We ran r2SCAN with half a core hole on an O atom (neighbours Zn at 1.87 Å (which has 4 O), In at 2.00 Å (4 O), In at 2.16 Å (6 O)) in InGaZnO₄ in a low-density amorphous state at 5.24 g/cm³ (defect-free, melt-quenched sample 7, broadened by 1 eV, energy scale aligned to the experimental peak of ZnO) (remark: such values missed their lab check; a learned potential made the glass) and found that its onset of the O K-edge absorption (where the cross-section reaches 0.25 Mb) is 530.66 eV, its centroid of the O K-edge absorption (over 528 to 548 eV) is 538.69 eV, its peak energy of the O K-edge absorption (1st of 4 peaks) is 531.8 eV, its peak energy of the O K-edge absorption (2nd of 4 peaks) is 534.9 eV, its peak energy of the O K-edge absorption (3rd of 4 peaks) is 538.7 eV and its peak energy of the O K-edge absorption (4th of 4 peaks) is 545.0 eV.
When an O atom (neighbours Ga at 1.84 Å (which has 4 O), Ga at 1.86 Å (4 O), Zn at 2.02 Å (4 O)) in amorphous gallium zinc oxide with an atomic Ga:Zn ratio of 1:1 (defect-free, melt-quenched sample 2, broadened by 1 eV, energy scale aligned to the experimental peak of ZnO) is calculated with r2SCAN with half a core hole (remark: such values missed their lab check; a learned potential made the glass), the onset of the O K-edge absorption (where the cross-section reaches 0.25 Mb) is 532.74 eV, the centroid of the O K-edge absorption (over 528 to 548 eV) is 538.95 eV, the peak energy of the O K-edge absorption (1st of 3 peaks) is 536.6 eV, the peak energy of the O K-edge absorption (2nd of 3 peaks) is 538.6 eV and the peak energy of the O K-edge absorption (3rd of 3 peaks) is 545.6 eV.
When an O atom (neighbours Ga at 1.84 Å (which has 4 O), Ga at 1.86 Å (4 O), Zn at 1.96 Å (4 O)) in amorphous gallium zinc oxide with an atomic Ga:Zn ratio of 2:1 (defect-free, melt-quenched sample 5, broadened by 1 eV, energy scale aligned to the experimental peak of ZnO) is calculated with LAK with a full core hole on r2SCAN geometries (remark: such values missed their lab check; a learned potential made the glass), the onset of the O K-edge absorption (where the cross-section reaches 0.25 Mb) is 532.72 eV, the centroid of the O K-edge absorption (over 528 to 548 eV) is 538.62 eV, the peak energy of the O K-edge absorption (1st of 2 peaks) is 534.9 eV and the peak energy of the O K-edge absorption (2nd of 2 peaks) is 537.4 eV.
We ran r2SCAN with half a core hole on an O atom (neighbours In at 2.08 Å (which has 5 O), In at 2.11 Å (5 O), In at 2.18 Å (6 O); 2.24 Å from the defect) at an O vacancy (charge +2; the missing O was bonded to 3 In; nearest metals In at 2.2 Å, In at 2.3 Å, In at 2.5 Å, In at 3.4 Å and In at 3.4 Å) in amorphous indium gallium oxide with an atomic In:Ga ratio of 2:1 (smeared by 1 eV, energy axis anchored to the peak position measured for ZnO) (remark: such values missed their lab check; a learned potential made the glass) and found that its onset of the O K-edge absorption (where the cross-section reaches 0.25 Mb) is 530.92 eV, its centroid of the O K-edge absorption (over 528 to 548 eV) is 538.17 eV, its peak energy of the O K-edge absorption (1st of 3 peaks) is 533.3 eV, its peak energy of the O K-edge absorption (2nd of 3 peaks) is 536.9 eV and its peak energy of the O K-edge absorption (3rd of 3 peaks) is 540.6 eV.
When an O atom (neighbours Ga at 1.84 Å (which has 4 O), In at 2.06 Å (6 O), Zn at 2.07 Å (5 O)) in amorphous In-Ga-Zn oxide (In:Ga:Zn = 2:3:1) (defect-free, quenched sample 5, rearranged to a lower form, 1 eV broadening, energy scale calibrated to ZnO's measured peak) is calculated with r2SCAN with a full core hole (remark: such values missed their lab check; a learned potential made the glass), the onset of the O K-edge absorption (where the cross-section reaches 0.25 Mb) is 531.83 eV, the centroid of the O K-edge absorption (over 528 to 548 eV) is 538.76 eV, the peak energy of the O K-edge absorption (1st of 4 peaks) is 534.1 eV, the peak energy of the O K-edge absorption (2nd of 4 peaks) is 537.3 eV, the peak energy of the O K-edge absorption (3rd of 4 peaks) is 544.6 eV and the peak energy of the O K-edge absorption (4th of 4 peaks) is 546.9 eV.
We ran r2SCAN with a full core hole on an O atom (of a hydroxyl; neighbours In at 2.24 Å (which has 6 O), In at 2.25 Å (5 O), Zn at 2.27 Å (5 O); H at 0.970 Å; 0.97 Å from the defect) at interstitial H (charge +1; as a hydroxyl; nearest metals In at 2.6 Å, In at 2.6 Å, Zn at 2.7 Å, Zn at 2.7 Å and In at 3.0 Å) in a-InGaZnO (In:Ga:Zn = 5:1:6) (smeared by 1 eV, energy axis anchored to the peak position measured for ZnO) (remark: such values missed their lab check; a learned potential made the glass) and found that its onset of the O K-edge absorption (where the cross-section reaches 0.25 Mb) is 533.14 eV, its centroid of the O K-edge absorption (over 528 to 548 eV) is 539.05 eV, its peak energy of the O K-edge absorption (1st of 3 peaks) is 535.2 eV, its peak energy of the O K-edge absorption (2nd of 3 peaks) is 538.0 eV and its peak energy of the O K-edge absorption (3rd of 3 peaks) is 542.3 eV.
We ran r2SCAN with half a core hole on an O atom (neighbours Zn at 2.01 Å (which has 4 O), Zn at 2.03 Å (4 O), In at 2.21 Å (6 O), In at 2.23 Å (5 O)) in amorphous indium zinc oxide with an atomic In:Zn ratio of 1:2 (defect-free, melt-quenched sample 2, broadened by 1 eV, energy scale aligned to the experimental peak of ZnO) (remark: such values missed their lab check; a learned potential made the glass) and found that its onset of the O K-edge absorption (where the cross-section reaches 0.25 Mb) is 531.15 eV, its centroid of the O K-edge absorption (over 528 to 548 eV) is 538.59 eV, its peak energy of the O K-edge absorption (1st of 4 peaks) is 533.1 eV, its peak energy of the O K-edge absorption (2nd of 4 peaks) is 537.9 eV, its peak energy of the O K-edge absorption (3rd of 4 peaks) is 543.7 eV and its peak energy of the O K-edge absorption (4th of 4 peaks) is 547.2 eV.
We ran r2SCAN with half a core hole on an O atom (neighbours In at 2.10 Å (which has 5 O), In at 2.11 Å (5 O), In at 2.14 Å (5 O); 1.68 Å from the defect) at an O vacancy (charge +2; the missing O was bonded to 3 In and 1 Zn; nearest metals In at 2.2 Å, In at 2.3 Å, Zn at 2.7 Å, In at 2.7 Å and In at 3.4 Å) in amorphous indium zinc oxide with an atomic In:Zn ratio of 5:1 (smeared by 1 eV, energy axis anchored to the peak position measured for ZnO) (remark: such values missed their lab check; a learned potential made the glass) and found that its onset of the O K-edge absorption (where the cross-section reaches 0.25 Mb) is 531.17 eV, its centroid of the O K-edge absorption (over 528 to 548 eV) is 538.35 eV, its peak energy of the O K-edge absorption (1st of 3 peaks) is 533.5 eV, its peak energy of the O K-edge absorption (2nd of 3 peaks) is 535.6 eV and its peak energy of the O K-edge absorption (3rd of 3 peaks) is 546.2 eV.
We ran r2SCAN with a full core hole on an O atom (neighbours In at 2.10 Å (which has 5 O), In at 2.12 Å (4 O), Zn at 2.18 Å (4 O), In at 2.27 Å (5 O); 2.89 Å from the defect) at an O vacancy (charge 0; the missing O was bonded to 3 In and 1 Zn; nearest metals In at 1.2 Å, In at 2.2 Å, In at 2.4 Å, Zn at 2.6 Å and In at 3.6 Å) in amorphous In-Zn oxide (In:Zn = 2:1) (1 eV broadening, energy scale calibrated to ZnO's measured peak) (remark: such values missed their lab check; a learned potential made the glass; it may ionize in a larger cell) and found that its onset of the O K-edge absorption (where the cross-section reaches 0.25 Mb) is 531.36 eV, its centroid of the O K-edge absorption (over 528 to 548 eV) is 537.95 eV, its peak energy of the O K-edge absorption (1st of 3 peaks) is 533.2 eV, its peak energy of the O K-edge absorption (2nd of 3 peaks) is 538.2 eV and its peak energy of the O K-edge absorption (3rd of 3 peaks) is 546.2 eV.
We ran r2SCAN with a full core hole on an O atom (neighbours Ga at 1.88 Å (which has 4 O), Ga at 2.02 Å (5 O), In at 2.29 Å (5 O), In at 2.39 Å (6 O)) in a-InGaZnO (In:Ga:Zn = 3:2:1) (defect-free, melt-quenched sample 4, broadened by 1 eV, energy scale aligned to the experimental peak of ZnO) (remark: such values missed their lab check; a learned potential made the glass) and found that its onset of the O K-edge absorption (where the cross-section reaches 0.25 Mb) is 532.11 eV, its centroid of the O K-edge absorption (over 528 to 548 eV) is 538.52 eV, its peak energy of the O K-edge absorption (1st of 4 peaks) is 534.0 eV, its peak energy of the O K-edge absorption (2nd of 4 peaks) is 536.3 eV, its peak energy of the O K-edge absorption (3rd of 4 peaks) is 539.2 eV and its peak energy of the O K-edge absorption (4th of 4 peaks) is 542.8 eV.
When an O atom (of a hydroxyl; neighbours Ga at 1.91 Å (which has 4 O), Zn at 2.02 Å (4 O); H at 0.984 Å; 0.98 Å from the defect) at interstitial H (charge +1; as a hydroxyl; nearest metals Ga at 2.5 Å, Zn at 2.5 Å, Zn at 2.8 Å, Ga at 3.0 Å and Zn at 3.3 Å) in amorphous gallium zinc oxide with an atomic Ga:Zn ratio of 1:2 (smeared by 1 eV, energy axis anchored to the peak position measured for ZnO) is calculated with r2SCAN with a full core hole (remark: such values missed their lab check; a learned potential made the glass; includes a lasting rearrangement of the glass), the onset of the O K-edge absorption (where the cross-section reaches 0.25 Mb) is 533.79 eV, the centroid of the O K-edge absorption (over 528 to 548 eV) is 539.38 eV, the peak energy of the O K-edge absorption (1st of 3 peaks) is 536.0 eV, the peak energy of the O K-edge absorption (2nd of 3 peaks) is 538.6 eV and the peak energy of the O K-edge absorption (3rd of 3 peaks) is 546.2 eV.
We ran LAK with a full core hole on r2SCAN geometries on a random O atom in amorphous indium gallium oxide with an atomic In:Ga ratio of 1:2 (pristine structure) (remark: such values missed their lab check; a learned potential made the glass) and found that its onset of the O K-edge absorption (where the cross-section reaches 0.25 Mb, with 1 eV broadening, calibrated to ZnO's measured peak, mean over the 8 sites where it's bonded to 2 In and 2 Ga) is 532.24 eV, its onset of the O K-edge absorption (where the cross-section reaches 0.25 Mb, with 1 eV broadening, calibrated to ZnO's measured peak, mean over the 4 sites where it's bonded to 3 In and 1 Ga) is 532.02 eV, its onset of the O K-edge absorption (where the cross-section reaches 0.25 Mb, with 1 eV broadening, calibrated to ZnO's measured peak, mean over the 21 sites where it's bonded to 1 In and 2 Ga) is 532.41 eV, its centroid of the O K-edge absorption (over 528 to 548 eV, with 1 eV broadening, calibrated to ZnO's measured peak, mean over 64 sites) is 538.65 eV, its centroid of the O K-edge absorption (over 528 to 548 eV, with 1 eV broadening, calibrated to ZnO's measured peak, lowest of 64 sites) is 537.95 eV and its centroid of the O K-edge absorption (over 528 to 548 eV, with 1 eV broadening, calibrated to ZnO's measured peak, highest of 64 sites) is 539.51 eV.
When an O atom (of a hydroxyl; neighbours Zn at 1.99 Å (which has 4 O), Zn at 2.04 Å (4 O), Zn at 2.16 Å (5 O); H at 1.024 Å; 1.02 Å from the defect) at interstitial H (charge +1; as a hydroxyl; nearest metals Zn at 2.2 Å, Zn at 2.4 Å, Zn at 2.5 Å, Zn at 2.6 Å and Zn at 3.0 Å) in amorphous indium zinc oxide with an atomic In:Zn ratio of 1:5 (smeared by 1 eV, energy axis anchored to the peak position measured for ZnO) is calculated with r2SCAN with a full core hole (remark: such values missed their lab check; a learned potential made the glass; includes a lasting rearrangement of the glass), the onset of the O K-edge absorption (where the cross-section reaches 0.25 Mb) is 533.17 eV, the centroid of the O K-edge absorption (over 528 to 548 eV) is 539.57 eV, the peak energy of the O K-edge absorption (1st of 2 peaks) is 535.1 eV and the peak energy of the O K-edge absorption (2nd of 2 peaks) is 539.8 eV.
When the mean spectrum of 8 random O atoms in amorphous gallium zinc oxide with an atomic Ga:Zn ratio of 5:1 (defect-free, melt-quenched sample 1, broadened by 1 eV, energy scale aligned to the experimental peak of ZnO) is calculated with LAK with a full core hole on r2SCAN geometries (remark: such values missed their lab check; a learned potential made the glass), the onset of the O K-edge absorption (where the cross-section reaches 0.25 Mb) is 532.69 eV, the centroid of the O K-edge absorption (over 528 to 548 eV) is 538.77 eV and the peak energy of the O K-edge absorption (the only peak) is 534.7 eV.
We ran r2SCAN with a full core hole on an O atom (neighbours Zn at 1.89 Å (which has 4 O), Zn at 1.98 Å (4 O), In at 2.04 Å (5 O)) in a-InGaZnO (In:Ga:Zn = 1:3:2) (defect-free, melt-quenched sample 8, broadened by 1 eV, energy scale aligned to the experimental peak of ZnO) (remark: such values missed their lab check; a learned potential made the glass) and found that its onset of the O K-edge absorption (where the cross-section reaches 0.25 Mb) is 531.19 eV, its centroid of the O K-edge absorption (over 528 to 548 eV) is 538.57 eV, its peak energy of the O K-edge absorption (1st of 3 peaks) is 533.8 eV, its peak energy of the O K-edge absorption (2nd of 3 peaks) is 537.3 eV and its peak energy of the O K-edge absorption (3rd of 3 peaks) is 540.5 eV.
We ran r2SCAN with half a core hole on an O atom (of a hydroxyl; neighbours Zn at 2.04 Å (which has 5 O), In at 2.23 Å (6 O), In at 2.38 Å (7 O); H at 0.970 Å; 0.97 Å from the defect) at interstitial H (charge +1; as a hydroxyl; nearest metals In at 2.5 Å, In at 2.7 Å, In at 2.7 Å, In at 2.7 Å and Zn at 2.7 Å) in a-InGaZnO (In:Ga:Zn = 2:2:1) (smeared by 1 eV, energy axis anchored to the peak position measured for ZnO) (remark: such values missed their lab check; a learned potential made the glass; includes a lasting rearrangement of the glass) and found that its onset of the O K-edge absorption (where the cross-section reaches 0.25 Mb) is 533.64 eV, its centroid of the O K-edge absorption (over 528 to 548 eV) is 540.13 eV, its peak energy of the O K-edge absorption (1st of 2 peaks) is 535.4 eV and its peak energy of the O K-edge absorption (2nd of 2 peaks) is 538.5 eV.